Computed values

Q: What does harmonic transition-state theory on r²SCAN+rVV10//rev-vdW-DF2 give for the reaction cyclo[C(CH3)(O)CHCHCHCH]* → (MeCp)* + O* on Rh(111) (remark: the same calculation in rev-vdW-DF2 missed its lab check on barriers; the slab's lower magnetic state isn't used)?
A: The log₁₀ of the forward rate constant kf (s⁻¹) at 200 °C is 8.3, the log₁₀ of the forward rate constant kf (s⁻¹) at 300 °C is 9.1, the log₁₀ of the forward rate constant kf (s⁻¹) at 400 °C is 9.7 and the log10 of the reverse rate constant in s⁻¹ at 300 °C, per site at unit coverages is -0.6.

Task: estimate the DFT (r2SCAN) result for the polar Pca2₁ phase of HfO₂ with 6.25 cat.% In and 6.25 cat.% Ta (stress-free, one Hf₂₈In₂Ta₂O₆₄ SQS, monodomain, 1 = long axis, 3 = polarization direction with fluorite as the nonpolar reference) (remark: not checked against measurements).
Answer: e33 -1.33 C m⁻², e31 -2.14 C m⁻², e32 -1.47 C m⁻², e15 -0.33 C m⁻² and e24 0.62 C m⁻²

Task: estimate the rev-vdW-DF2 result for vanadium tetrafluoride in No. 14 (remark: not checked against measurements; has imaginary modes; open d shells are described poorly without a U).
Answer: harmonic formation free energy at 200 °C relative to solid V and gaseous F₂ at 1 bar -2.558 eV per atom, harmonic formation free energy at 300 °C relative to solid V and gaseous F₂ at 1 bar -2.495 eV per atom and harmonic formation free energy at 400 °C relative to solid V and gaseous F₂ at 1 bar -2.432 eV per atom

Q: What does rev-vdW-DF2 give for CCHCHCHCHC adsorbed on Ru/Si-terminated CsCl-type RuSi(110)?
A: The closest C(ads)–Si(surf) contact is 1.80 Å, the closest C(ads)–Ru(surf) contact is 2.08 Å and the longest carbon-carbon bond length in the adsorbate is 1.48 Å.

Task: estimate the DFT (r2SCAN) result for a two-dimensional GeSe monolayer with the SnS-type lattice (relaxed from an initially polar configuration at a biaxial strain of -4%) (remark: not checked against measurements).
Answer: lattice constant along the armchair direction 4.563 Å, length of the zigzag lattice vector 3.603 Å, separation of the two outermost atomic planes 2.60 Å, cation off-centering along the armchair direction 0.529 Å, in-plane 2D stress along armchair (negative if compressive) -1.81 N/m and σ_2D along the zigzag direction (tensile > 0) -3.29 N/m

Task: estimate the r²SCAN-D4//ωB97X-D3(BJ) result for gaseous Si(OH)(OtBu)3 (name: tris(tert-butoxy)(hydroxy)silane) (remark: not checked against measurements).
Answer: IE_v 8.71 eV and adiabatic ionization potential 8.57 eV

Q: What does ωB97M-V/SMD//B3LYP-D4 give for the fourth transition state in the aqueous cleavage of the Si-N bond of SiH(NH2)2-NHSiH3 (a cluster model of hydrogen-rich nitride or polysilazane) by acid hydrolysis with H3O⁺ (3 further explicit waters, etchant at 1 mol/L, associative path; at this point: Si-O forms)?
A: The Si–N(leaving group) Wiberg bond index is 0.70, the central Si atomic charge (IAO) is 1.52 e, the partial charge on the leaving nitrogen from intrinsic atomic orbital analysis is -1.17 e and the Wiberg index for the partially formed Si-O bond is 0.14.

Q: What does HSE06-D3(BJ)//r²SCAN+rVV10 give for the reaction Hf(NMe2)4 → Hf(NMe2)3* + NMe2* (Hf(NMe2)4 = tetrakis(dimethylamido)hafnium) at a full inhibitor layer of (dimethylamino)trimethylsilane (bound by SiMe3(NMe2) + H* → SiC3H9* + C2H7N; 2.7 per nm²), less one molecule per cell, on amorphous MoO3 with 4.1 OH per nm² (a model of molybdenum's native oxide) (1.46 nm² cell) (remark: not checked against measurements; from a constrained structure, not a true saddle; one patch of a glass that a learned potential made)?
A: The ETS − E(separated reactants) is 0.35 eV, the ΔE‡ (from the adsorbed state) is 1.59 eV and the ETS(inhibited) − ETS(uninhibited), each at its best site is 1.16 eV.

Q: What does PBEsol on HSE06 geometries give for the vacancy-aluminum pair (VO–AlZr) in HZO in No. 7 (polar orthorhombic phase, Hf and Zr in alternate (001) planes, charge +2, spin 1/2, on the O site with 2 Hf and 2 Zr at a mean 2.19 Å, about C1 symmetry, nucleus: Al with 6 O at 1.92 to 1.98 Å, part of the defect, 1.95 Å from the atom with the most spin) (remark: the isotropic part lacks core polarization)?
A: The isotropic component of the aluminum-27 hyperfine interaction is -21.6 MHz and the ²⁷Al anisotropic hyperfine constant b (A∥ = a + 2b) is 0.78 MHz.

Q: What does r²SCAN+rVV10 give for a surface Ge atom (bonded to 3 Ge, and to Ge of the adsorbate; 0.4 Å below the adsorbate-free surface's top heavy atom) beside reacted GeH4 (split into GeH3 (on Ge) and H (on Ge)) on bare Ge(100), with buckled dimers (p(2×2)) (coverage 0.78 per nm²) (remark: other products may be lower)?
A: The Ge-Ge bond length (min) is 2.45 Å, the length of the longest germanium–germanium bond is 2.50 Å and the surface–adsorbate Ge–Ge bond distance is 2.42 Å.

Q: What does r²SCAN-D4/SMD//B3LYP-D4 with no outer waters give for the aqueous equilibrium [Al(H2O)6]³⁺ + C10H12N2O8⁴⁻ ⇌ [Al(C10H12N2O8)]⁻ + 6 H2O (ligand, in any protonation state: ethylenediaminetetraacetate) (remark: the same calculation in ωB97M-V/SMD missed its lab check; the method's mean absolute error on like measurements is 8.8 log units)?
A: The binding constant expressed as log10 K at 25 °C is 63.7.

Task: estimate the optB88-vdW//r²SCAN+rVV10 result for the reaction MoO2Br2 → MoOBr2(H)* + O* (in which its Mo-O bond parts, with what it took from the surface in brackets) on Si(100)-2×1:H, with a single H on every dimer atom (slab cell with a surface area of 1.18 nm²) (remark: r2SCAN+rVV10 missed its lab check on barriers).
Answer: ΔE‡ (from the adsorbed state) 0.89 eV, ETS − E(separated reactants) 0.32 eV and largest step barrier relative to a minimum on the path 1.03 eV

Q: What does r²SCAN on rescaled PBEsol geometries give for a freestanding [110]-oriented nanowire, 0.46 nm in diameter, of cobalt in No. 225 (longitudinal transport at 300 K, 4 atoms per period) (remark: not checked against measurements)?
A: The ballistic conductance is 3.96 G₀, the ballistic conductance normalised to cross-sectional area is 1.76 ×10¹⁵ S/m², the area-normalized ballistic conductance relative to bulk is 1.35, the conductivity relative to bulk at the same constant relaxation time is 1.32 and the ratio of majority-spin to total ballistic conductance is 38 %.

Task: estimate the hybrid DFT (HSE06) result for In on Zr's site in monoclinic ZrO2 in P21/c (charge -1).
Answer: on-site IFC of In (softest axis) 14.0 eV/Å², on-site force constant of In along the intermediate principal axis 17.2 eV/Å² and largest eigenvalue of the on-site force-constant matrix of In 18.6 eV/Å²

Task: estimate the ωB97M-V//PBE0-D3(BJ) result for the gas-phase reaction Zn(OiPr)2 + NH3 → Zn(NH2)(OiPr) + iPrOH (remark: not checked against measurements).
Answer: ΔH_298K for the reaction 17.4 kJ/mol, Gibbs energy change on reaction at 298 K and 1 bar 7 kJ/mol, Gibbs energy change on reaction at 500 K and 1 bar -3 kJ/mol and Gibbs energy change on reaction at 700 K and 1 bar -13 kJ/mol

Task: estimate the r²SCAN molecular dynamics result for a recoil event initiated on the nitrogen sublattice of aluminum nitride in No. 186 (wurtzite phase, primary knock-on atom with 4 Al nearest neighbors, 192-atom simulation cell, T = 0 K, initial velocity along [0.45 -1 0.55 0.56], 32° from the vector to a nearest neighbor, aimed 1.0 Å wide of the Al atom 1.6 Å ahead, one 22.6 eV recoil event).
Answer: E_pot(t = 2.55 fs) − E_pot(perfect crystal) 2.59 eV, E_pot(t = 3.84 fs) − E_pot(perfect crystal) 5.93 eV, E_pot(t = 5.17 fs) − E_pot(perfect crystal) 9.31 eV, E_pot(t = 8.28 fs) − E_pot(perfect crystal) 9.01 eV, E_pot(t = 12.12 fs) − E_pot(perfect crystal) 10.65 eV and E_pot(t = 17.6 fs) − E_pot(perfect crystal) 14.17 eV